With DFT-HSE06, we obtain for a defect pair of a C dopant on a B site and a Si dopant on a B site in zinc-blende BN (charge +1, spin 1/2, about Cs symmetry, nucleus: B with 4 N at 1.54 to 1.57 Å, 2.32 Å from the atom with the most spin) (remark: this charge is never the stable one; in a test radical the isotropic part was over 25% off the all-electron value) a ¹¹B isotropic HFCC of 18.0 MHz and a b(¹¹B) (A∥ = a + 2b) of 1.40 MHz.